1. wurtzite aluminum nitride, Hf-for-Al substitution complexed with a Ge-for-Al substitution, charge +1, spin 1/2, about C1 symmetry, nucleus: N with 3 Al at 1.89 to 1.92 Å and 1 Ge at 1.91 Å, 1.91 Å from the atom with the most spin: HSE06 (remark: this charge is never the stable one) a_iso(¹⁴N) 45.7 MHz, axial part b of the ¹⁴N hyperfine interaction (A∥ = a_iso + 2b) 4.59 MHz, CQ(¹⁴N) 1.78 MHz, asymmetry of the EFG tensor 0.18, Voronoi atomic spin population ρ 0.102 electrons, PAW-sphere s spin population of the atom 0.015 electrons